First-principles data

* wurtzite ZnO in P63mc, Er on Zn's site, charge +1, no free-carrier scattering, 1e20 defects/cm³: PBEsol (partly with r²SCAN force constants) + T-matrix and Boltzmann transport (remark: the same calculation in r2SCAN missed its lab check on dopants that give free carriers; the defect's scattering is probably a little low) average inverse phonon lifetime due to defects at 1.5 THz 93 ns⁻¹, average inverse phonon lifetime due to defects at 2 THz 73 ns⁻¹, average inverse phonon lifetime due to defects at 3 THz 41 ns⁻¹, average inverse phonon lifetime due to defects at 4 THz 23 ns⁻¹
* BN in F-43m, interstitial Mg, charge +2, no free-carrier scattering, 1e20 defects/cm³: r²SCAN + T-matrix and Boltzmann transport (remark: this method missed its lab check on dopants that give free carriers; the defect's scattering is probably a little low) average inverse phonon lifetime due to defects at 3 THz 1.1 ns⁻¹, average inverse phonon lifetime due to defects at 4 THz 4.1 ns⁻¹, average inverse phonon lifetime due to defects at 6 THz 37 ns⁻¹, average inverse phonon lifetime due to defects at 8 THz 290 ns⁻¹, average inverse phonon lifetime due to defects at 12 THz 340 ns⁻¹, average inverse phonon lifetime due to defects at 16 THz 160 ns⁻¹
* diamond (C), Ga substitutional (Ga<sub>C</sub>), charge -1, defect conc. 1E20 cm-3, w/o free-carrier scattering: PBEsol (partly with r²SCAN force constants) + T-matrix and Boltzmann transport (remark: the same calculation in r2SCAN missed its lab check on dopants that give free carriers) average inverse phonon lifetime due to defects at 4 THz 1.8 ns⁻¹, average inverse phonon lifetime due to defects at 6 THz 24 ns⁻¹, average inverse phonon lifetime due to defects at 8 THz 610 ns⁻¹, average inverse phonon lifetime due to defects at 12 THz 87 ns⁻¹, average inverse phonon lifetime due to defects at 16 THz 100 ns⁻¹, average inverse phonon lifetime due to defects at 24 THz 95 ns⁻¹
* β-Ga<sub>2</sub>O<sub>3</sub>, Li interstitial (Li<sub>i</sub>), charge +1, defect conc. 1E20 cm-3, w/o free-carrier scattering: HSE06 (partly with r²SCAN force constants) + T-matrix and Boltzmann transport (remark: the same calculation in r2SCAN missed its lab check on dopants that give free carriers; the defect's scattering is probably a little low) average inverse phonon lifetime due to defects at 1.5 THz 1.3 ns⁻¹, average inverse phonon lifetime due to defects at 2 THz 8.6 ns⁻¹, average inverse phonon lifetime due to defects at 3 THz 58 ns⁻¹, average inverse phonon lifetime due to defects at 4 THz 61 ns⁻¹, average inverse phonon lifetime due to defects at 6 THz 68 ns⁻¹
* zinc-blende SiC, Pb at the C position (Pb<sub>C</sub>), N<sub>defect</sub> = 1E+20 cm-3, zero defect charge: HSE06 (partly with r²SCAN force constants) + T-matrix and Boltzmann transport (remark: the same calculation in r2SCAN missed its lab check) average inverse phonon lifetime due to defects at 2 THz 10 ns⁻¹, average inverse phonon lifetime due to defects at 3 THz 1200 ns⁻¹, average inverse phonon lifetime due to defects at 4 THz 110 ns⁻¹, average inverse phonon lifetime due to defects at 6 THz 51 ns⁻¹, average inverse phonon lifetime due to defects at 8 THz 130 ns⁻¹, average inverse phonon lifetime due to defects at 12 THz 130 ns⁻¹
* GaInZnO<sub>4</sub> in R3m, oxygen monovacancy (V_O), ordered crystal model, O site in a 1 Zn/3 In coordination shell, defect charge q = +2, N<sub>def</sub> = 1×10^20 cm^-3, phonon-electron scattering omitted: HSE06 (partly with r²SCAN force constants) + T-matrix and Boltzmann transport (remark: the same calculation in r2SCAN missed its lab check on dopants that give free carriers; the defect's scattering is probably a little low; the real, disordered material conducts heat much less well; a lower structure may have been missed; this charge state may not be the stable one) average inverse phonon lifetime due to defects at 0.5 THz 0.030 ns⁻¹, average inverse phonon lifetime due to defects at 1 THz 0.51 ns⁻¹, average inverse phonon lifetime due to defects at 1.5 THz 3.1 ns⁻¹, average inverse phonon lifetime due to defects at 2 THz 11 ns⁻¹, average inverse phonon lifetime due to defects at 3 THz 53 ns⁻¹, average inverse phonon lifetime due to defects at 4 THz 67 ns⁻¹
* Si, As substitutional (As<sub>Si</sub>), charge +1, defect conc. 1E20 cm-3, w/o free-carrier scattering: PBEsol (partly with r²SCAN force constants) + T-matrix and Boltzmann transport (remark: the same calculation in r2SCAN missed its lab check on dopants that give free carriers) average inverse phonon lifetime due to defects at 1 THz 0.10 ns⁻¹, average inverse phonon lifetime due to defects at 1.5 THz 0.63 ns⁻¹, average inverse phonon lifetime due to defects at 2 THz 2.9 ns⁻¹, average inverse phonon lifetime due to defects at 3 THz 72 ns⁻¹, average inverse phonon lifetime due to defects at 4 THz 57 ns⁻¹, average inverse phonon lifetime due to defects at 6 THz 34 ns⁻¹
* Ge, Pd substitutional (Pd<sub>Ge</sub>), N<sub>defect</sub> = 1E+20 cm-3, zero defect charge: PBEsol (partly with r²SCAN force constants) + T-matrix and Boltzmann transport (remark: the same calculation in r2SCAN missed its lab check; the change in the bonds probably reaches beyond the atoms calculated; rough, as its electronic state depends on the k-points; the host's gap nearly or wholly closes in this functional; rough, as an atom is too loosely held to be harmonic; the force constants are rough) average inverse phonon lifetime due to defects at 0.5 THz 120 ns⁻¹, average inverse phonon lifetime due to defects at 1 THz 51 ns⁻¹, average inverse phonon lifetime due to defects at 1.5 THz 30 ns⁻¹, average inverse phonon lifetime due to defects at 2 THz 71 ns⁻¹, average inverse phonon lifetime due to defects at 3 THz 77 ns⁻¹, average inverse phonon lifetime due to defects at 4 THz 18 ns⁻¹
* alpha-Al<sub>2</sub>O<sub>3</sub> in R-3c, Ge at the Al position (Ge<sub>Al</sub>), charge +1, defect conc. 1E20 cm-3, w/o free-carrier scattering: PBEsol (partly with r²SCAN force constants) + T-matrix and Boltzmann transport (remark: the same calculation in r2SCAN missed its lab check on dopants that give free carriers; the defect's scattering is probably a little low) average inverse phonon lifetime due to defects at 2 THz 0.27 ns⁻¹, average inverse phonon lifetime due to defects at 3 THz 1.8 ns⁻¹, average inverse phonon lifetime due to defects at 4 THz 8.6 ns⁻¹, average inverse phonon lifetime due to defects at 6 THz 120 ns⁻¹, average inverse phonon lifetime due to defects at 8 THz 82 ns⁻¹, average inverse phonon lifetime due to defects at 12 THz 64 ns⁻¹
* B3 AlP, Si at the Al position (Si<sub>Al</sub>), charge +1, defect conc. 1E20 cm-3, w/o free-carrier scattering: HSE06 (partly with r²SCAN force constants) + T-matrix and Boltzmann transport (remark: the same calculation in r2SCAN missed its lab check on dopants that give free carriers; the defect's scattering is probably a little low) average inverse phonon lifetime due to defects at 1 THz 0.012 ns⁻¹, average inverse phonon lifetime due to defects at 1.5 THz 0.064 ns⁻¹, average inverse phonon lifetime due to defects at 2 THz 0.24 ns⁻¹, average inverse phonon lifetime due to defects at 3 THz 2.8 ns⁻¹, average inverse phonon lifetime due to defects at 4 THz 16 ns⁻¹, average inverse phonon lifetime due to defects at 6 THz 36 ns⁻¹